cubic antiperovskite Ca3SiO by DFT-PBEsol => polycrystalline P-wave velocity 7.151 km/s, aggregate shear-wave velocity VS 4.485 km/s, Debye characteristic temperature from elastic data 539.1 K